Simulation summary

polar orthorhombic (Pca21) Hf0.5Zr0.5O2 with Y on 12.5% of the cation sites and compensating vacancies on 3.12% of the O sites, film constrained in plane to the (001) net of the polar phase, biaxially strained by 0%, own lowest-energy orientation, alloy modeled by one Hf14Zr14Y4O62 SQS by r2SCAN+rVV10 -> average QTAIM atomic charge of Y 2.25 e, average QTAIM atomic charge of Hf 2.72 e, average QTAIM atomic charge of Zr 2.68 e, average QTAIM atomic charge of O -1.36 e